First-principles data

With r²SCAN, we obtain for Ba₄AuAsS₃ (space group P6₃/mmc, No. 194) a formation energy from the elements of -1.98 eV atom⁻¹.
With r2SCAN+rVV10, we obtain for PbCd₂S₃ (space group Pmn2₁, No. 31) a formation energy from the elements of -0.70 eV atom⁻¹.
Calculations on Mg₆ThO₈ (space group P4/nmm, No. 129) with r2SCAN+U yield a formation energy from the elements of -3.21 eV atom⁻¹.
With r2SCAN+rVV10, we obtain for Sn₂Nb₂O₇ (space group C2/c, No. 15) a formation energy from the elements of -2.41 eV atom⁻¹.
Calculations on YWB₄ (space group Pbam, No. 55) with r²SCAN yield a formation energy from the elements of -0.64 eV atom⁻¹.
Calculations on Sr₉Bi₂Te₆ (space group Cmc2₁, No. 36) with r2SCAN+rVV10 yield a formation energy from the elements of -1.73 eV atom⁻¹.
Calculations on Y₈AgSc₇O₁₆(O₂)₈ (space group Cm, No. 8) with r²SCAN yield a formation energy from the elements of -2.94 eV atom⁻¹.
Calculations on titanyl nitrate (TiO(NO₃)₂) (space group C2/c, No. 15) with r2SCAN+U+rVV10 yield a formation energy from the elements of -1.16 eV atom⁻¹.